antipolar orthorhombic (Pbca) HfO2 doped with 6.25 cat.% Sr, charge-compensated by oxygen vacancies on 3.12% of the O sites, stress-free, one quasi-random Hf30Sr2O62 cell by r²SCAN+rVV10 (remark: not checked against measurements) => minimum pseudocubic lattice parameter 5.027 Å, intermediate axis length of the pseudocubic unit cell 5.124 Å, length of the longest pseudocubic cell edge 5.207 Å
a-TiO2 (4.1 OH/nm²), reaction MoCp2H2 → MoH(C5H5)2* + H* (MoCp2H2 = bis(cyclopentadienyl)dihydridomolybdenum), 1.46 nm² cell, gas at 10 Pa by transition-state theory on r²SCAN+rVV10 (remark: this method missed its lab check on sticking probabilities; one patch of a glass that a learned potential made; the product can fall back, so it assumes a further step that takes 1 s; with estimated vibrations) => log10 of the net turnover frequency in s⁻¹ at 150 °C, neglecting competing reactions -14.9, log10 of the net turnover frequency in s⁻¹ at 250 °C, neglecting competing reactions -13.4, log10 of the net turnover frequency in s⁻¹ at 350 °C, neglecting competing reactions -13.2, log10 of the net turnover frequency in s⁻¹ at 450 °C, neglecting competing reactions -13.1
Al–As pair (neutral atoms, isolated), lowest electronic state found, classical scattering by the repulsive part of the potential, by centre-of-mass energy by scalar-relativistic MP2 (remark: not checked against measurements) => momentum transfer cross-section σmt at a collision energy of 100 eV 3.16 Å², momentum transfer cross-section σmt at a collision energy of 300 eV 1.83 Å², momentum transfer cross-section σmt at a collision energy of 1000 eV 0.926 Å², momentum transfer cross-section σmt at a collision energy of 3000 eV 0.426 Å²
dissociative ionization of gaseous CHBr3 into CBr3 + H⁺ + 2 e⁻ by electron impact by CCSD(T)//ωB97X-D3(BJ) => thermodynamic energy threshold E_thr at 0 K 17.57 eV